Computed values

Task: estimate the PBEsol on HSE06 geometries result for a substitutional Nb impurity at the Si site (NbSi) in 4H-silicon carbide (4H polytype, charge 0, spin 1/2, on the quasi-cubic site of Si, about C1 symmetry, nucleus: Nb with 4 C at 2.02 to 2.12 Å, part of the defect and with the most spin) (remark: transition-metal guests' couplings missed their lab check; not fully relaxed; the orbital term is left out, and may be large).
Answer: axial part (A∥ − A$_{iso}$)/2 of the niobium-93 hyperfine tensor -62.4 MHz